DFT results

HSEsol run on TiRuCoGa (F-43m) (remark: doubtful) finished: calculated VBM–CBM gap = 0.41 eV
PBEsol run on PdNi4AlP (P4/mmm) finished: elastic constant C33 = 334.0 GPa, elastic constant C44 = 105.6 GPa, νH = 0.293, polycrystalline longitudinal elastic wave velocity vl = 6.482 km s⁻¹, aggregate shear-wave velocity VS = 3.504 km s⁻¹, Debye temperature ΘD from the average sound velocity = 511.8 K
mBEEF run on Na2N3Br (P4/mbm) finished: mean atomic volume = 17.3 Å^3/atom
HLE17 run on ordered Cd0.5Zn0.5SnAs2 (I-4), at 4.5 gigapascals finished: calculated VBM–CBM gap = 0.24 eV
PBEsol run on monoclinic hafnia (P21/c), sheared by +1.12% between the [001] and [010] axes finished: lowest optical phonon frequency at Γ (imaginary shown as negative) = 115.6 cm-1, one-third of the trace of the high-frequency dielectric tensor = 4.949, static refractive index n(0) averaged over directions = 2.225; vs observed: HfO2 (monoclinic, P21/c): refractive index 1.88 (film, at 630 nm, sputtered 120 min, 410 nm thick, spectrophotometry); unstrained HfO2 (phase not stated): electronic permittivity 4 (from refractive index squared)
HSE12+SOC run on Ba3SrBi2O (Immm) finished: directional harmonic mean hole mass ⟨1/mh*⟩⁻¹ = 0.152 m₀, Voigt–Reuss–Hill shear modulus = 22.99 GPa, modulus of elasticity (Hill average) = 57.10 GPa, max. Γ phonon freq. (computed cell) = 244.6 cm-1, νH = 0.241, polycrystalline longitudinal elastic wave velocity vl = 3.294 km s⁻¹
PBEsol+D3 run on NaLi2H3I2ClBr3 (P1) (remark: doubtful) finished: average electron effective mass = 0.37 m₀
PBEsol run on Ba2Sr2As2O (I4/mmm) finished: formation energy = -1.67 eV atom⁻¹